DFT results

vacant O site near the boundary between non-crystalline Al2O3 and non-crystalline In3GaZn2O8, a-In3GaZn2O8 side, 3.9 Å from interface 1, local coordination 1 Ga + 2 In + 1 Zn by TASK (remark: one site in one model; one charge is only metastable; the defect moves or rebonds away from this site; not converged with the cell's size; a charge may be bound only by the small cell; a lower structure may be missing; the same calculation in HSE06 missed its lab check) -> transition level above valence band of amorphous In3GaZn2O8 (+2/+1) 3.33 eV
indium vacancy with incorporated hydrogen near the interface between amorphous HfO2 and the amorphous In3GaZn2O8 beneath it, distance from interface 1 into the amorphous In3GaZn2O8: 3.2 Å by HSE06 (remark: one site in one model; a metastable level; this method missed its lab check) -> transition level above valence band of amorphous In3GaZn2O8 (-1/-2) 1.02 eV